Calculated properties

Task: estimate the r2SCAN meta-GGA result for Si(Co) in cobalt monosilicide (CoSi) [P2_13].
Answer: relaxation volume (128-site supercell) 5.3 Å³ and Bader charge of the antisite Si atom 0.26 e

Task: estimate the r2SCAN meta-GGA result for Cl on O's site in amorphous InGaZnO4 (cooled at 270 K/ps) (at an O site originally bonded to Ga at 1.87 Å, Zn at 2.03 Å, Zn at 2.05 Å, In at 2.26 Å, Fermi level at the conduction band minimum, against ½Cl2 and ½O2) (remark: a learned potential made the glass; not checked against measurements; one site in one model; includes a lasting rearrangement of the glass).
Answer: formation energy (charge +1) 1.23 eV

Q: What does (RPA+rSE)@PBEsol//r2SCAN+rVV10 give for the reaction HF(g) → HF(surface, split or whole) on β-Si3N4(0001) with 6.0 × 10¹⁴ F/cm² and 6.0 × 10¹⁴ NH/cm², after taking up 1.3 × 10¹⁴ HF/cm² (cell area 1.50 nm²) (remark: not checked against measurements; a rebuilt layer, which a real surface needn't reach)?
A: The mean reaction energy (from zero up to this coverage) is -0.92 eV.

Q: What does HSE06 on r2SCAN geometries give for a Ga atom (bonded to 4 O; to 5 O without the defect; 1.90 Å from the defect) at an O vacancy (charge +2; the missing O was bonded to 1 In, 1 Ga and 1 Zn; nearest metals Ga at 1.9 Å, In at 2.1 Å, Zn at 2.3 Å, Zn at 3.2 Å and Zn at 3.3 Å) in amorphous 1:1:4 indium-gallium-zinc oxide (remark: such values missed their lab check; a learned potential made the glass; includes a lasting rearrangement of the glass)?
A: The quadrupole coupling C_Q of ⁷¹Ga is -11.5 MHz.

Task: estimate the r2SCAN+rVV10//rev-vdW-DF2 result for the surface reaction Ti(C2H5)(CH3)Cl2* → Ti(C2H4)(CH3)Cl2* + H* on the Al-terminated γ-TiAl(110) surface (remark: the same calculation in rev-vdW-DF2 missed its lab check; the slab's lower magnetic state isn't used; further bonds break past the saddle).
Answer: activation barrier from the adsorbed reactant 1.01 eV

Q: What does r2SCAN+rVV10 on rescaled PBEsol geometries give for the (5 4 -1) facet of tantalum metal (Ta) [Im-3m] (stepped surface with (110) terraces, unreconstructed) (remark: not checked against measurements; run without spin, though a magnetic state lies lower)?
A: The work function is 4.52 eV.

Task: estimate the r2SCAN-D4//ωB97X-D3(BJ) result for the gas-phase dissociation SnMe2(NH2) → SnMe(NH2) + CH3 (remark: not checked against measurements).
Answer: bond dissociation energy at 0 K 1.18 eV

Task: estimate the HSE06-D3(BJ)//r2SCAN+rVV10 result for the reaction H* + H* → H2(g) (recombinative desorption) at the two atoms of one dimer (Ge-H and Ge-H) on H-covered Si(001)-2×1, with its top layer of Ge (surface supercell of 2.36 nm²) (remark: not checked against measurements).
Answer: reaction energy (to the separated products) 1.53 eV, reaction energy (to the adsorbed products, before desorption) 1.43 eV and desorption energy of the gaseous product 0.10 eV

Task: estimate the r2SCAN ΔSCF on r2SCAN+rVV10 geometries result for a surface Ru atom (bonded to H, 6 Al and 4 Ru, and to C of the adsorbate; 0.1 Å above the adsorbate-free surface's top heavy atom) beside reacted SiMe3Cl (split into C2H6Si (on Ru), CH3 (on Ru) and Cl (on Al and Ru)) on clean RuAl(110) surface (adsorbate coverage of 1.00 per nm²) (remark: its lab check passed, but had no case like this; other products may be lower).
Answer: core-level Ru 3d5/2 binding-energy shift (relative to the substrate's own line) 0.12 eV, initial-state part of the Ru 3d5/2 shift (relative to the substrate's own line) 0.21 eV and final-state (screening) part of the Ru 3d5/2 shift (relative to the substrate's own line) -0.09 eV

Q: What does PBEsol on r2SCAN+rVV10 geometries give for an anatase TiO2 supercell of 8 formula units with 1 Sc and 1 V substituting for Ti (space group P-42m, lowest-energy configuration sampled, fully relaxed at zero pressure, a ≤ b in the parent anatase frame) (remark: not checked against measurements)?
A: The mean Born effective charge of V along a is 6.59 e, the mean Born effective charge of V along b is 6.59 e, the mean Born effective charge of V along c is 6.17 e, the mean Born effective charge of O along a is -3.22 e, the mean Born effective charge of O along b is -3.22 e and the mean Born effective charge of O along c is -2.83 e.

Q: What does ωB97M(2) with measured sublimation enthalpies give for the reaction Ru(C2H5)Cp(CO)2(g) + 2/5 chd(g) → Ru(s) + 14/15 C6H6(g) + 19/10 C2H4(g) + 2 CO(g) (chd: 1,3-cyclohexadiene) (remark: the same calculation in ωB97M-V missed its lab check)?
A: The reaction enthalpy at 298 K is 1.78 eV.

Task: estimate the r2SCAN-D4//ωB97X-D3(BJ) result for the gas-phase ion-pair formation e⁻ + CS2 → CS⁺ + S⁻ + e⁻ (remark: not checked against measurements).
Answer: thermochemical threshold energy at 0 K 14.11 eV

Q: What does DFT-LDA give for a 5-layer stack of WSe2 in AbA CaC AbA BcB CbC stacking (site order: bottom to top, uppercase = anion) (remark: not checked against measurements)?
A: The spacing between the facing atomic planes of layers 1 and 2 (from the bottom) is 3.083 Å, the spacing between the facing atomic planes of layers 2 and 3 (from the bottom) is 3.090 Å, the spacing between the facing atomic planes of layers 3 and 4 (from the bottom) is 3.088 Å and the spacing between the facing atomic planes of layers 4 and 5 (from the bottom) is 3.064 Å.

Task: estimate the RPBE on rescaled rev-vdW-DF2 geometries result for substitutional Cl at the Mo site 1.2 Å below the Si-terminated (10-11) surface of hexagonal MoSi2 (chlorine relaxes away from the ideal site) (remark: the same calculation in rev-vdW-DF2 missed its lab check on pure metals; metastable, as the impurity lies lower away from the site).
Answer: substitution energy (Cl taken from gaseous HCl minus ½ H2, Mo returned to solid Mo) 1.76 eV

Q: What does rev-vdW-DF2//r2SCAN+rVV10 give for the etch step (*Si)3CH + HF(g) → (*Si)2CH2 + *SiF (HF breaking the C-Si back bond) on H/4H-SiC(000-1) at a coverage of one H on every surface C site (in-plane cell area of 0.98 nm²) (remark: not checked against measurements; on the hexagonally stacked one of this polytype's two terraces)?
A: The adsorption energy before reaction (negative if bound) is -0.16 eV.

Q: What does harmonic transition-state theory on RPBE//rev-vdW-DF2 give for the reaction Ti(N(CH3)2)2(NH3)* → Ti(HN(CH3)2)(N(CH3)2)(NH2)* on N/Ti-terminated TiN(100)?
A: The log10 of the forward rate constant in s⁻¹ (200 °C) is 6.8, the log10 of the forward rate constant in s⁻¹ (300 °C) is 7.9, the log10 of the forward rate constant in s⁻¹ (400 °C) is 8.7 and the log10 of the backward rate constant in s⁻¹ (300 °C) is 6.3.

Task: estimate the RPBE//r2SCAN+rVV10 result for the reaction 1/2 Cl2(g) → Cl(surface) on slab of Mo(110) with preadsorbed O (0.50 ML, 2×1 pattern, threefold hollow positions) and 3.6 Cl atoms subsequently adsorbed per nm² (cell area 1.12 nm²) (remark: r2SCAN+rVV10 missed its lab check; a rebuilt layer, which a real surface needn't reach).
Answer: mean reaction energy (from zero up to this coverage) -1.90 eV

Q: What does DLPNO-CCSD(T)/CBS//B3LYP-D4 plus ωB97M-V/SMD solvation give for the aqueous reaction Br2 + GaCl2(NH2)(H2O) → NH2Br + GaBrCl2(H2O) (undissociated molecules at 1 mol/L in pure water, no explicit solvent) (remark: checked against only a few measurements)?
A: The Gibbs energy of reaction at 25 °C is 37.7 kJ/mol.

Task: estimate the DFT (PBEsol) result for Co(Ti) in C54-titanium disilicide (remark: not checked against measurements).
Answer: relaxation volume -7.3 Å³, slope of the formation energy with tensile biaxial strain in the (001) plane 121 meV/% and slope of the formation energy with tensile strain under uniaxial stress along [100] 66 meV/%

Task: estimate the DFT-LDA result for polar orthorhombic (Pca21) ZrO2 with Ce on 6.25% of the cation sites ((001) film at +2% biaxial strain, one quasi-random Zr30Ce2O64 cell, single domain, axis 1 the long one and 3 along the polarization as counted from fluorite) (remark: not checked against measurements).
Answer: piezoelectric constant e33 -2.43 C/m², piezoelectric constant e31 -2.15 C/m², piezoelectric constant e32 -1.94 C/m², piezoelectric constant e15 -0.38 C/m² and piezoelectric constant e24 0.63 C/m²

Task: estimate the r2SCAN meta-GGA result for an O atom (bonded to 2 In and 2 Zn at 1.99 to 2.30 Å) in amorphous In-Ga-Zn oxide (In:Ga:Zn = 4:2:3) (defect-free, quenched sample 4) (remark: such values missed their lab check; a learned potential made the glass).
Answer: quadrupole coupling C_Q of ¹⁷O 3.12 MHz and field-gradient asymmetry η 0.28

Task: estimate the optB88-vdW//rev-vdW-DF2 result for CH3C(CH3)N* → CH3C(CH2)N* + H* on the Al-terminated θ-CuAl2(001) surface (remark: not checked against measurements).
Answer: reaction energy (each species adsorbed separately) 0.16 eV

Q: What does RPBE at r2SCAN's lattice give for C(Si)–Li(i) in α-quartz silicon dioxide (charge 0, C1 symmetry, local vibrational mode: the 2nd highest of 3, mainly a stretch of O-C, in a phonon gap) (remark: its lab check passed, but had no case like this)?
A: The harmonic wavenumber is 958 cm-1.

Task: estimate the HSE06 on r2SCAN geometries result for an O atom (neighbours Ga at 1.84 Å (which has 4 O), Zn at 1.95 Å (4 O), Ga at 1.96 Å (5 O); 2.96 Å from the defect) at an O vacancy (charge 0; the missing O was bonded to 1 In, 1 Ga and 2 Zn; nearest metals In at 1.4 Å, Zn at 1.8 Å, Zn at 2.6 Å, Ga at 3.0 Å and Ga at 3.6 Å) in amorphous 3:1:2 indium-gallium-zinc oxide (remark: such values missed their lab check; a learned potential made the glass).
Answer: quadrupole coupling C_Q of ¹⁷O 6.25 MHz and field-gradient asymmetry η 0.53

Task: estimate the ωB97M-V/SMD//B3LYP-D4 result for the second transition state in the aqueous cleavage of the Si-Cl bond of SiCl(OH)2-Cl by water (helped by HF) (3 further explicit waters, etchant at 1 mol/L, associative path; at this point: Si-Cl breaks and 3 H transfers).
Answer: Si-Cl Wiberg bond order (bond to the leaving group) 0.29, intrinsic atomic orbital charge on the central Si 1.70 e and intrinsic atomic orbital charge on the leaving Cl -0.73 e

Q: What does DD-PBE0 on HSE06 geometries give for V(N) in aluminum nitride (AlN) (charge -2, spin 1/2, about Cs symmetry, nucleus: Al with 4 N at 1.86 to 1.90 Å, 5.24 Å from the atom with the most spin, mean of 2 alike) (remark: the isotropic part lacks core polarization)?
A: The isotropic ²⁷Al hyperfine coupling a is 28.9 MHz and the axial ²⁷Al hyperfine coupling b (A∥ = a + 2b) is 1.71 MHz.

Task: estimate the HSE06//r2SCAN+rVV10 result for Si(100)-(2×1), with one H on each dimer atom, after adsorbing 2.5 HCl per nm² (1.18 nm² cell) (remark: a rebuilt layer, which a real surface needn't reach; r2SCAN+rVV10 missed its lab check on level shifts).
Answer: highest occupied level of the slab (relative to vacuum) -5.89 eV and lowest unoccupied level of the slab (relative to vacuum) -3.87 eV

Q: What does optB88-vdW//rev-vdW-DF2 give for the reaction Al(Me-amd)(CH3)* → Al(CH3)* + Me-amd* on Rh(111) (Me-amd: N,N'-dimethylacetamidinate) (remark: this method puts whole depositions too far uphill)?
A: The reaction energy (each species adsorbed separately) is 0.32 eV.

Q: What does r2SCAN+rVV10 give for one HF molecule in hydrogen-free a-SiOC containing 9 at.% carbon (Si42C10O64 cell) (saddle point at the diffusion bottleneck in one simulation cell, ring of 10 Si + 1 C + 9 O, center 2.41 Å from the nearest unperturbed host atom, closest contact d(H–O) = 1.63 Å) (remark: the glass is a bond-switching model; for the intact gas, which may also react with the glass; one of the path's saddles is unconfirmed, so the barrier may be too low)?
A: The Bader charge of the molecule is -0.04 e, the bond length in the molecule is 0.951 Å, the largest displacement of an atom of the glass is 0.21 Å and the strain energy of the glass is 0.17 eV.

Q: What does PBEsol on HSE06+D3(BJ) geometries give for the mean line of the regular S atoms inside the monolayer MoS2 in a stack of amorphous SiO2 on monolayer MoS2 (remark: one small model of the interface)?
A: The standard deviation over atoms of the initial-state S 2p shift is 0.04 eV.

Q: What does r2SCAN+rVV10//rev-vdW-DF2 give for the reaction Ni(iPr-dad)2(g) + 2 SiH3CH3(g) → NiSi2(s) + 8/3 CH3C(CH2)NH2(g) + 4/3 CH2CNH(g) + 11/3 C2H4(g) + 10/3 H2(g) (iPr-dad: 1,4-diisopropyl-1,4-diazabutadiene) (remark: this method missed its lab check, putting depositions too far uphill)?
A: The electronic reaction energy is 5.84 eV, the reaction free energy with each gas at 1 bar (200 °C) is -0.81 eV, the reaction free energy with each gas at 1 bar (300 °C) is -2.06 eV and the reaction free energy with each gas at 1 bar (400 °C) is -3.30 eV.

Task: estimate the r2SCAN meta-GGA result for an H atom (of a hydroxyl; nearest O at 1.001 and 1.65 Å; its O has Ga at 1.87 Å (which has 4 O), In at 2.13 Å (5 O)) at interstitial H (charge +1; as a hydroxyl; nearest metals In at 2.5 Å, Ga at 2.5 Å, In at 2.6 Å, Ga at 3.0 Å and Ga at 3.0 Å) in amorphous 1:2:1 indium-gallium-zinc oxide (remark: such values missed their lab check, which had only other elements; a learned potential made the glass; includes a lasting rearrangement of the glass).
Answer: quadrupole coupling C_Q of ²H 0.192 MHz and field-gradient asymmetry η 0.16